## SnSi2Ge3(11-20) surface (P3m1), 6.2 Å thick hydrogen-passivated film
PET-OMAD-S (machine-learned potential) results
surface energy referenced to the bulk and molecular H2: 0.216 J/m²

## Ta3Ge5Si (C2), point defect Nb_Ta (next to 7 Ge and 3 Si), site fraction 1/9
r2SCAN results
lattice parameter a: 4.942 Å
unit-cell edge length b: 8.559 Å
lattice parameter c: 6.715 Å
avg. dopant–NN distance (10 neighbors): 2.776 Å
ΔV/V (per-atom volumes): 0.028 %